Simulation summary

We ran MACE-MPA-0 (machine-learned potential) on scandium replacing tantalum (ScTa) (next to 6 Nb and 2 Ta) in Nb13 Ta3 [Amm2] (1/6 substitution) and found that its substitution energy is 0.67 eV. We ran r2SCAN on Nb2Sn [I4/mmm] and found that its volume is 19.1 Å³/atom. We ran r2SCAN+rVV10 on a neutral copper monovacancy (VCu) in Al4 Cu1 Ti5 [P4/mmm] (40-atom simulation cell) and found that its density of states within about 0.4 eV of the Fermi level is 0.848 states/eV per atom. When Ag3 Au1 Ca1 In2 Mg1 [Cm] is calculated with mBEEF, the theoretical band gap is 0.00 eV. When a neutral Al-on-In antisite (site 3 of 4) in In2AlP2As [P3m1] (48-atom cell, from the pure elements) is calculated with PET-OMat-S+D3(BJ) (machine-learned potential), the formation energy is -0.73 eV. We ran r2SCAN on Ga1 Sn1 Ti4 [P-6m2] and found that its formation energy is -0.40 eV/atom. We ran r2SCAN on a neutral barium monovacancy (VBa) (site 2 of 2) in Ba3 Na1 O9 Ta2 [P-3m1] (45-atom simulation cell) and found that its density of states within about 0.4 eV of the Fermi level is 0.732 states/eV per atom. We ran LDA on the Al2 As1 P1(11-20) surface [R-3m] (3.6 Å slab) and found that its theoretical smallest direct gap is 0.266 eV. We ran rev-vdW-DF2 on InSbSeTe2 [Cm] and found that its volume is 30.0 Å³/atom. We ran TM on a neutral In-on-Al antisite (site 2 of 5) in In2Al5As5Sb2 [Cm] (42-atom cell, from the pure elements) (remark: doubtful: it includes the strain energy of another functional's geometry) and found that its formation energy is 0.33 eV. We ran HSE06 on a neutral nickel-on-iridium antisite defect (NiIr) (next to 10 Ir and 2 Ni) in Ir3 Ni1 [Pmmm] (32-atom simulation cell) and found that its density of states within about 0.4 eV of the Fermi level is 0.819 states/eV per atom. We ran BEEF-vdW on the Au1 Zr8(100) surface [I4/mmm] (19.1 Å slab) (remark: doubtful: it includes the strain energy of another functional's geometry) and found that its surface energy is 1.86 J/m2. We ran HSE06 on Bi2 Mg6 Rh1 [P-62m] and found that its theoretical band gap is 0.00 eV. When lead replacing ruthenium (PbRu) in CsCl-type RuSi [Pm-3m] (doped with 12.5% lead) is calculated with HSE06, the density of states within about 0.4 eV of the Fermi level is 0.381 states/eV per atom. When Cu2 Ga1 Ti3 [P4/mmm] is calculated with PET-MAD-S 1.6 (machine-learned potential), the formation energy is -0.20 eV/atom. We ran HSE06 on the neutral tellurium self-interstitial (Teᵢ) in Cd7 Se5 Te3 Zn1 [Pm] (32-atom simulation cell) and found that its largest shift of a host atom is 1.646 Å. When the Ag1 Au2 Sr1 Zn2(11-20) surface [P-3m1] (6.7 Å slab) is calculated with HSE06, the theoretical band gap is 0.00 eV. We ran r2SCANh on C1 N4 Si2 [Pc] and found that its theoretical widest gap near the Fermi level is 5.720 eV and its theoretical gap between filled and empty levels is 5.720 eV. When a sheet of TiSn3S2Se6 [Cm] (1 layer) is calculated with rVV10, the density of states within about 0.2 eV of the Fermi level is 0.156 states/eV per atom. When the Pt1 Sn1 Te1(100) surface [Pca2₁] (13.0 Å slab) is calculated with r2SCAN+SOC, the work function is 4.65 eV. We ran r2SCAN on Sn substituting for In (site 1 of 2) in Na3InP2 [P21/c] (1 in 8) and found that its lattice constant a is 9.438 Å, its lattice constant b is 7.343 Å, its lattice constant c is 15.35 Å, its mean distance from the doped site to its 4 nearest neighbours is 2.652 Å and its change in volume per atom is 0.834 %. We ran r2SCAN on scandium replacing tantalum (ScTa) in Al4 Ru1 Ta1 Ti2 [Pmm2] (1/4 substitution) and found that its lattice constant a is 3.901 Å, its lattice constant b is 3.981 Å, its lattice constant c is 8.087 Å, its mean distance from the doped site to its 12 nearest neighbours is 2.856 Å and its change in volume per atom is 0.749 %. We ran r2SCAN on the Cd4 Mg1 Se5(100) surface [I-4] (14.4 Å slab) and found that its ionization potential is 5.82 eV. When Ga1 La2 Ni2 [Cmmm] is calculated with rev-vdW-DF2, the density of states within about 0.4 eV of the Fermi level is 0.774 states/eV per atom.